First-principles data

SevenNet-l3i5 (machine-learned potential) gives zinc-blende Si0.5Ge0.5 a bulk modulus B of 79 GPa.
DFT (PBE) predicts that Pt2CoSi6 [No. 139] has a bulk modulus B of 156 GPa.
DFT (r2SCAN) predicts that Cu5Ca [No. 191] has a bulk modulus B of 104 GPa.
MACE-MPA-0 (machine-learned potential) gives rock-salt GaAs a bulk modulus B of 74 GPa. Experimentally, GaAs (F-43m) has a bulk modulus of 75.5 GPa (300 K, adiabatic).
MACE-MPA-0 (machine-learned potential) gives ordered Hf0.75Ti0.25B [No. 65] a bulk modulus B of 183 GPa.
GFN1-xTB (tight binding) gives ScGa5N6 [Cm] a bulk modulus B of 103 GPa.
PET-OMat-S (machine-learned potential) gives Cd4Zn4Te7Se [P3m1] a bulk modulus B of 39 GPa.
PBE+D3(BJ) predicts that SnHfS4 [No. 164] has a bulk modulus B of 37 GPa.
DFT (PBEsol) predicts that MnLi2O2 [No. 71] (remark: not the ground state) has a bulk modulus B of 98 GPa.
DFT (PBE) predicts that Ba3SiS [No. 221] has a bulk modulus B of 27 GPa.
PET-OMat-S (machine-learned potential) predicts that ordered PtNiSi0.5Ge1.5 [No. 6] has a bulk modulus B of 136 GPa.
PET-OMat-S (machine-learned potential) predicts that CdCaSSe [No. 25] has a bulk modulus B of 41 GPa.
DFT (r2SCAN) gives Si3Ge [P-4m2] a bulk modulus B of 92 GPa.
DFT (PBEsol) predicts that ordered Si0.5Sn0.5 [No. 166] has a bulk modulus B of 61 GPa.
PET-OMAD-S (machine-learned potential) gives chalcopyrite ZnSiAs2 a bulk modulus B of 71 GPa.
MACE-MPA-0 (machine-learned potential) predicts that Ga2InSbAs2 [No. 156] has a bulk modulus B of 51 GPa.
DFT (r2SCAN) gives WTaFe2 [Fm-3m] a bulk modulus B of 228 GPa.
SevenNet-0 (machine-learned potential) gives Cu3In2AlO6 [C2/m] a bulk modulus B of 136 GPa.
GFN1-xTB (tight binding) predicts that CaF2-type CoSi2 has a bulk modulus B of 173 GPa. In the lab, CoSi2 (Fm-3m) shows a bulk modulus of 158 GPa (298 K, 660 Å film on Si(100), from fitted C11 and C12, Brillouin scattering).
PET-OMat-S (machine-learned potential) gives InCuAuCo [No. 216] a bulk modulus B of 123 GPa.
DFT (PBEsol) predicts that AlTi3N4 [No. 221] (on the lattice of Sc3AlN4) has a bulk modulus B of 141 GPa.
PET-MAD-S 1.6 (machine-learned potential) gives ordered W0.5Mo0.5N [No. 194] a bulk modulus B of 299 GPa.
GFN1-xTB (tight binding) predicts that Ga3InN3Sb [No. 25] has a bulk modulus B of 94 GPa.
PET-MAD-S 1.6 (machine-learned potential) predicts that Ga4PAsSb2 [P3m1] has a bulk modulus B of 58 GPa.